Calculated properties

Within HSE06, the (001) surface of Ru5AuGa6 (Immm) (19.1 Å film) is found to have an electron work function of 4.74 eV.
Within HSE06, the (110) face of Ta-Pd compound Ta2Pd3 (I4/mmm, #139) (4.0 Å film) is found to have an electron work function of 4.20 eV.
The (101) face of Ba-Zn-Ga compound Ba5Zn4Ga (P4/mmm, #123) (11.7 Å film) was studied in LDA, where its electron work function equals 1.66 eV.
The (11-20) face of Hf4C3 (hafnium carbide) (R-3m, #166) (6.5 Å film) was studied in HSE06, where its electron work function equals 3.09 eV.
The (110) face of Mg-Ag-Cu compound Mg5Ag4Cu (P4/mmm, #123) (9.1 Å film) was studied in SG4, where its electron work function equals 3.95 eV.
Within HSE06, a (110) slab of Ti-Nb compound TiNb (about 14 Å thick) is found to have an electron work function of 4.70 eV.
The (10-10) face of Mg-Ir-Cu-In compound Mg3Ir2CuIn3 (P-62m, #189) (13.2 Å film) was studied in r²SCAN+D3(BJ)-ATM, where its electron work function equals 4.15 eV.
The (010) face of SnPtO4 (tin platinum oxide) (Cmmm, #65) (13.2 Å film) was studied in r2SCAN (remark: doubtful), where its electron work function equals 6.29 eV.